Computed values

Calculations on a C atom (bonded to H and 2 C; C-C 1.38 to 1.39 Å; one of 2 alike) of intact adsorbed pyridine on bare GaN (10-10) substrate (coverage = 1.01/nm2) with HSE06 ΔSCF on r²SCAN+rVV10 geometries (remark: its lab check passed, but had no case like this; less sure, as electrons probably drifted into a level that the hole pulls down) yield a BE(C 1s) relative to E_vac of the surface prior to adsorption (single-line experimental calibration) of 291.09 eV.
Calculations on a C atom (in C2H6N; bonded to 3 H and N; C-N 1.42 Å) of reacted W(NtBu)2(NMe2)2 (split into C10H24N3W (on Al and N) and C2H6N (on Al)) on bare AlN (10-10) substrate (coverage = 0.59/nm2) with HSE06 ΔSCF on r²SCAN+rVV10 geometries (remark: its lab check passed, but had no case like this; other products may be lower) yield a BE(C 1s) relative to E_vac of the surface prior to adsorption (single-line experimental calibration) of 290.55 eV.
With r²SCAN ΔSCF on r²SCAN+rVV10 geometries, we obtain for a C atom (bonded to 2 H, N and C) of intact adsorbed (3-aminopropyl)triethoxysilane on a-SiO2 (4.1 F/nm²) (coverage = 0.69/nm2) (remark: its lab check passed, but had no case like this; one small patch, and a learned potential made the glass; the surface is metastable, as it has a lower form) a BE(C 1s) relative to E_vac of the surface prior to adsorption (single-line experimental calibration) of 291.89 eV.
Calculations on a C atom (bonded to O and 2 C, and to O of the surface) of intact adsorbed hexafluoroacetylacetone (enol) on bare β-Ga2O3(010) (coverage 0.73 per nm²) with r²SCAN ΔSCF on r²SCAN+rVV10 geometries (remark: its lab check passed, but had no case like this; the surface is metastable, as it has a lower form; at best metastable, as a reacted form is lower; a bond of the surface opens) yield a BE(C 1s) relative to E_vac of the surface prior to adsorption (single-line experimental calibration) of 294.55 eV.
Calculations on a C atom (in C4F6; bonded to 2 F and C) of reacted hexafluorobutadiene (inserted into a surface Ge-Si bond) on Si0.5Ge0.5(100) passivated with OH on the Si end and H on the Ge end of every dimer, switching sides from one dimer to the next in the row (coverage = 0.82/nm2) with HSE06 ΔSCF on r²SCAN+rVV10 geometries (remark: its lab check passed, but had no case like this; one random arrangement of the alloy; other products may be lower; less sure, as electrons probably drifted into a level that the hole pulls down) yield a BE(C 1s) relative to E_vac of the surface prior to adsorption (single-line experimental calibration) of 294.10 eV.
Calculations on a C atom (in C12H10Co2O6; bonded to H, C and 2 Co) of reacted dicobalt hexacarbonyl tert-butylacetylene (rearranged) on clean m-ZrO2(-111) (coverage = 0.75/nm2) with HSE06 ΔSCF on r²SCAN+rVV10 geometries (remark: its lab check passed, but had no case like this; other products may be lower) yield a BE(C 1s) relative to E_vac of the surface prior to adsorption (single-line experimental calibration) of 289.88 eV.
Calculations on a C atom (in a molecule with no bond to the surface; bonded to 2 O and C) of intact adsorbed EtCOOH on hydroxylated α-Al2O3(0001) surface with 15.3 bridging OH groups per nm² (coverage = 0.73/nm2) with r²SCAN ΔSCF on r²SCAN+rVV10 geometries (remark: less sure, as electrons probably drifted into a level that the hole pulls down) yield a BE(C 1s) relative to E_vac of the surface prior to adsorption (single-line experimental calibration) of 293.48 eV.
With PBEsol ΔSCF on r²SCAN+rVV10 geometries, we obtain for a C atom (bonded to 3 C and N; C-C 1.52 to 1.53 Å, C-N 1.53 Å) of intact adsorbed SiH2(NHtBu)2 on bare Pnma-NiSi(010) (shortest cell edge along b) (coverage = 0.44/nm2) (remark: its lab check passed, but had no case like this; the thin slab distorts; the surface is metastable, as it has a lower form) a C 1s core-level binding energy relative to E_F (calibrated against one experimental peak) of 286.69 eV.
Calculations on a C atom (bonded to 3 H and S) of intact adsorbed MeSH on bare (100)-oriented germanium surface with asymmetric dimers in a primitive (2×2) pattern (coverage = 0.78/nm2) with HSE06 ΔSCF on r²SCAN+rVV10 geometries (remark: its lab check passed, but had no case like this; less sure, as electrons probably drifted into a level that the hole pulls down) yield a BE(C 1s) relative to E_vac of the surface prior to adsorption (single-line experimental calibration) of 290.56 eV.
Calculations on a C atom (in C4H10N; bonded to 2 H, N and C; one of 2 alike) of the adsorbed product of the step Ta(NtBu)(NEt2)3 → Ta(NtBu)(NEt2)2* + NEt2* on bare TiN (100) substrate (coverage = 0.86/nm2) with PBEsol ΔSCF on r²SCAN+rVV10 geometries (remark: its lab check passed, but had no case like this; the product may have lower forms; the hole is probably overscreened in this small cell) yield a C 1s core-level binding energy relative to E_F (calibrated against one experimental peak) of 286.24 eV.
Calculations on a C atom (in C4H10Ga; bonded to 2 H, C and Ga; one of 2 alike) of reacted GaEt3 (split into C4H10Ga (on O) and C2H5 (on Zn)) on hydroxylated w-ZnO(0001) with a bridging OH coverage of 5.6 nm⁻² (coverage = 0.92/nm2) with HSE06 ΔSCF on r²SCAN+rVV10 geometries (remark: its lab check passed, but had no case like this; the slab has an unscreened polarization field; the slab's own field lowers the top's lines by roughly 0.2 eV against the substrate's; other products may be lower) yield a BE(C 1s) relative to E_vac of the surface prior to adsorption (single-line experimental calibration) of 286.77 eV.
With PBEsol ΔSCF on r²SCAN+rVV10 geometries, we obtain for a C atom (bonded to 3 H and N; one of 4 alike) of intact adsorbed W(NtBu)2(NMe2)2 on clean (111) surface of iridium (coverage = 0.63/nm2) (remark: its lab check passed, but had no case like this) a C 1s core-level binding energy relative to E_F (calibrated against one experimental peak) of 284.84 eV.